DFT results

Calculations on the etch step XeF2(g) → F (on 1 Pt) + XeF (on 1 Pt) (XeF2 breaking its Xe-F bond) on Pt(111) at zero adsorbate coverage (surface unit cell of 1.07 nm²) with r2SCAN+rVV10 (remark: a structure isn't fully relaxed; its electronic state is in doubt) yield a zero-point correction to the activation barrier (from the adsorbed state) of -0.02 eV and a zero-point correction to the transition-state energy (relative to the separated reactants) of -0.02 eV.